crystal  symmetry  system  measured  method  remark  result
tetragonal Mn2As  P4/nmm  -  ordered moment = 3.7 μB (tetragonal, powder, for Mn, Mn(I) site, neutron diffraction)  GGA-PBEsol  -  density of states within about 0.2 eV of the Fermi level 0.543 states/eV per atom; spin polarisation near the Fermi level -46.89 %; largest spin moment on one atom 3.025 μB
iridium ditelluride  C2/m, no. 12  -  -  RPBE  -  density of states within about 0.2 eV of the Fermi level 0.195 states/eV per atom
Ni2In3 (0001)  P-3m1, no. 164  5.2 Å film  -  LDA  -  density of states within about 0.2 eV of the Fermi level 0.581 states/eV per atom
Au2Al  -  thin (110)-oriented layer, about 9 Å thick, with Be for the outermost Al  -  LDA  doubtful  density of states within about 0.2 eV of the Fermi level 0.309 states/eV per atom
AgCuAl (100)  Imm2, no. 44  4.5 Å film  -  r²SCAN  doubtful  density of states within about 0.2 eV of the Fermi level 0.378 states/eV per atom
zirconium nitride  -  thin (10-10)-oriented layer, about 8 Å thick, with Hf for the outermost Zr  -  GGA-PBE  -  density of states within about 0.2 eV of the Fermi level 0.372 states/eV per atom
GeGa2Te4  R3m, no. 160  2D sheet, 2 layers  -  rev-vdW-DF2  doubtful: the k-mesh, or the interpolation on it, may be too coarse  density of states within about 0.2 eV of the Fermi level 0.246 states/eV per atom
CuSe  P4/nmm  -  -  PBE+D3(BJ)  -  density of states within about 0.2 eV of the Fermi level 0.674 states/eV per atom; mean Fermi velocity 4.765 10⁵ m/s
CoNiGeSi (110)  Pmm2, no. 25  6.7 Å film  -  GGA-PBEsol  -  density of states within about 0.2 eV of the Fermi level 0.660 states/eV per atom
TaW  Cmmm  -  -  AM05  -  density of states within about 0.2 eV of the Fermi level 0.724 states/eV per atom; mean Fermi velocity 6.550 10⁵ m/s
PdGa2Al2Ge (11-20)  R3m, no. 160  6.4 Å film  -  GGA-PBEsol  -  density of states within about 0.2 eV of the Fermi level 0.404 states/eV per atom
bcc molybdenum (001)  -  7.8 Å film  -  LDA  -  density of states within about 0.2 eV of the Fermi level 1.381 states/eV per atom
Ru2PtNi  Cm  (010) surface, 6.6 Å film  -  r²SCAN  -  density of states within about 0.2 eV of the Fermi level 1.589 states/eV per atom
niobium phosphide  P-6m2, no. 187  -  -  LDA  -  density of states within about 0.2 eV of the Fermi level 0.336 states/eV per atom; mean Fermi velocity 2.989 10⁵ m/s
rock-salt lanthanum monotelluride (001)  Fm-3m, no. 225  6.4 Å film  -  revPBE+D3(BJ)  -  density of states within about 0.2 eV of the Fermi level 0.440 states/eV per atom
vanadium monoboride  -  thin (001)-oriented layer, about 9 Å thick, with Ni for the outermost V  -  GGA-PBEsol  -  density of states within about 0.2 eV of the Fermi level 0.550 states/eV per atom